| formula | symmetry | method | remark | result |
|---|---|---|---|---|
| ZrTi2Sb | No. 63 | r2SCAN | - | calculated electronic band gap 0.0 eV |
| orthorhombic BaTiO3(100) covered by Zn3P2(001) | - | r²SCAN+rVV10 | - | ideal work of separation 0.947 J/m²; minimum interfacial distance 1.94 angstrom; interface dipole (ID) 2.37 eV |
| antimonene on InSe | - | r²SCAN+rVV10 with HSE06 band edges | - | conduction band lineup (top layer measured from the bottom layer) 0.573 eV |
| ScN(100) covered by Cu3Au(100) | - | r²SCAN+rVV10 | - | minimum interfacial distance 1.98 angstrom; interface dipole (ID) 1.38 eV |
| GaSb(110)/ScNbO4(110) heterojunction, coincidence cell 2 | - | r²SCAN+rVV10 with HSE06 band edges | - | valence band lineup (film measured from the substrate) 4.20 eV; conduction band lineup (film measured from the substrate) -0.324 eV |
| CaIn2P2(0001) covered by Y3Ge4(001) | - | r²SCAN+rVV10 | this method failed a lab check: work of separation | ideal work of separation 1.54 J/m² |
| ZrSiSe/monolayer GaSe junction | - | r²SCAN+rVV10 | - | energy per unit area to separate the interface into unrelaxed slabs 0.244 J/m²; monolayer–substrate separation 3.46 angstrom; contact work function 4.96 eV; change in vacuum level upon adsorption of the 2D material -0.0353 eV |
| AuBr(001) covered by ThRh3(100) | - | r²SCAN+rVV10 | - | minimum interfacial distance 2.64 angstrom; interface dipole (ID) -0.0452 eV |